First-principles data

Calculations on tricarbonyl(1,3-cyclohexadiene)ruthenium adsorbed on amorphous SiO2 with 4.1 OH per nm² (molecular adsorption, coverage 0.69 nm⁻²) with RPBE-D3//r²SCAN+rVV10 (remark: the same calculation in r2SCAN+rVV10 missed its lab check; one small patch, and a learned potential made the glass; the surface is metastable, as it has a lower form) yield an electronic adsorption energy ΔE_ads, exothermic negative of -0.79 eV.